β-diniobium carbide, dilute-limit Sn incorporation by r²SCAN → solution energy of Sn 3.03 eV, Sn dissolution enthalpy under solute-saturated conditions 3.29 eV, change in supercell volume due to one Sn atom 2.7 Å³
wurtzite zinc telluride, F at an interstitial site by the study of a defect in DD-RSH-CAM (with r2SCAN+rVV10's lattice and size correction) → DD-RSH-CAM donor ionization energy 2.56 eV, DD-RSH-CAM acceptor transition level of the defect relative to the valence band maximum 0.28 eV, distance of the deepest charge transition level from the closer band edge, calculated with DD-RSH-CAM 0.28 eV
NbTaS₄ [#6] by r2SCAN+rVV10 → mass density 5.65 g/cm3, energy relative to competing phases -5 meV/atom, cohesive energy 5.76 eV per atom
Sr₆P₃N [#148] by r²SCAN → mass density 3.32 g/cm3, energy relative to competing phases 39 meV/atom, cohesive energy 3.69 eV per atom
(211)-oriented OsWV₂ surface [#225] by r²SCAN → surface energy 3.53 J/m^2
AuBi₁₅Lu₁₆O₄₈ [#1] by r²SCAN → average volume per atom 15.2 Å3/atom
Fe9Co7 [Pm-3m] by r2SCAN+rVV10 → maximum on-site magnetic moment 3.03 μB, magnetization 2.49 T, spin polarization ratio at the Fermi energy (absolute value) 24 %, magnetic energy difference ΔE = E_other − E_FM (lowest-energy other order) 115 meV per magnetic atom
CuGa3As2Se2 [P-4m2] by r2SCAN+rVV10 → heat of formation -0.49 eV per atom
(10-2)-oriented Ta₃HfN₆ surface [#11] by r²SCAN → E_vac − E_F 3.64 eV
Sc2CuSe [P4/nmm] by r2SCAN+rVV10 → net magnetization 0.00 μB per atom
(010)-oriented GaCu₂Te₃ surface [#44] by r²SCAN (remark: on (010), next to Cu and Te) → ΔE‡_diss from H₂(g) (r²SCAN) 1.48 eV, r2SCAN transition-state energy for H₂ dissociation 1.48 eV, r2SCAN energy of H₂ fragments coadsorbed on neighboring sites 0.97 eV
KBa2I5 [P21/c] by HSE → theoretical bandgap 4.64 eV
Ag9Si2O8(NO3) [P1] by r²SCAN → average volume per atom 13.9 Å3/atom
Fe7Co [Im-3m], interstitial Li by r²SCAN → binding energy E_b of one inserted Li atom -4.39 eV, insertion voltage for a single Li atom -4.39 V, ΔV on adding one Li atom 13.9 Å³, Δμ_tot of the cell upon incorporation of a single Li atom 0.32 μB
(210)-oriented TiMg₃O₄ surface [#221] by r²SCAN → surface energy 1.34 J/m^2
(0001)-oriented PtBa₂ surface [#166] by RPBE (remark: on (0001), with the saddle 0.01 eV below the gas) → E_a(H₂O(g) dissociative adsorption, RPBE) 0.00 eV
PrNb2Ir2 [I4/mmm] by GGA-PBEsol (remark: 4f levels left out) → theoretical bandgap 0.00 eV
V₂O₅H₃ [#8] by r2SCAN+D4 → average volume per atom 8.5 Å3/atom
GaAu₃Pd₆ [#11] by r²SCAN → heat of formation -0.26 eV per atom
Ti₃O₃N₂ [#63] by r2SCAN+rVV10 → net magnetization 0.00 μB per atom
GaVNi₂ [#225] by RPA on RPBE's orbitals, for r2SCAN's lowest face → RPA surface energy 2.10 J/m^2
Ga₂CaSb₂O₇ [#155], face: (1 1 0), atoms: as cut by a search for surface states (r2SCAN) → theoretical energy range of the band gap covered by surface states 3.35 eV, theoretical band gap narrowing due to occupied surface states 1.46 eV, theoretical extension of empty surface states into the gap from the conduction band edge 1.88 eV
(010)-oriented SnTiO₄ surface [#65] by r2SCAN+U+rVV10 → ionisation energy 7.46 eV
AlCdAgTe₃ [#8] by r2SCAN+rVV10 → net magnetization 0.00 μB per atom
KAgSn3 [I4mm], neutral Sn vacancy by r2SCAN+rVV10 → net moment change per monovacancy (ΔM_vac) 0.00 μB
(331)-oriented fcc copper surface by r2SCAN+rVV10 → surface energy 2.12 J/m^2; vs measured: Cu (Fm-3m): mean surface energy 1.65 J/m² (solid-vapour)
Co₃Ge₂ [#166] by r²SCAN → average volume per atom 13.0 Å3/atom
A15 AuTi₃ by r²SCAN → mass density 8.58 g/cm3, energy relative to competing phases -108 meV/atom, cohesive energy 4.73 eV per atom, N(E_F) 0.85 per eV per atom
Hg₂Pd₃₀Ti₈C [#139], spin-paired calculation by r²SCAN → average volume per atom 14.9 Å3/atom
ZrCa₂N₂ [#164] by r2SCAN+rVV10 → mass density 3.85 g/cm3, energy relative to competing phases 59 meV/atom, cohesive energy 5.41 eV per atom, N(E_F) 0.34 per eV per atom
La₄N₃ [#166] by r2SCAN+D4 → heat of formation -1.39 eV per atom
(21-31)-oriented manganese orthotellurate surface [#148] by r2SCAN+U → surface energy 0.91 J/m^2